With DFT (LDA), we obtain for a 2D slab of ordered BiSbS0.5Te2.5 an ionisation energy of 5.16 eV.
Calculations on a 2D slab of bismuth(III) oxyiodide (BiOI) (+0.75% biaxial strain in its plane) with DFT (r2SCAN) yield an ionisation energy of 6.66 eV.
With DFT (r2SCAN), we obtain for a 2D slab of ordered Sn0.5Ge0.5SSe an ionisation energy of 6.41 eV.
With r2SCAN+rVV10, we obtain for a 2D slab of scandium trichloride (ScCl3) an ionisation energy of 8.56 eV.
With DFT (PBEsol), we obtain for a 2D slab of stannous selenide (SnSe) an ionisation energy of 4.17 eV.
With hybrid DFT (HSE06), we obtain for a 2D slab of SnInScTe4 (remark: doubtful) an ionisation energy of 4.94 eV.
Calculations on a 2D slab of ordered GeS0.5Se0.5 with HSE06@PBE yield an ionisation energy of 4.53 eV.
Calculations on a sheet of GeBiSbSe4 with DFT (PBEsol) yield an ionisation energy of 5.39 eV.
Calculations on a 2D slab of plumbous iodide (PbI2) (-0.5% biaxial strain in its plane) with WC yield an ionisation energy of 6.28 eV.
Calculations on a 2D slab of SnMoS4 with DFT (r2SCAN) yield an ionisation energy of 5.96 eV.
Calculations on a 2D slab of ordered W0.5Mo0.5S1.5Se0.5 (+2% uniaxial strain in its plane, at right angles to a shortest lattice vector, other dimensions held) with HISS (remark: doubtful) yield an ionisation energy of 6.51 eV.
With hybrid DFT (HSE06), we obtain for a 2D slab of gadolinium triiodide (GdI3) an ionisation energy of 6.39 eV.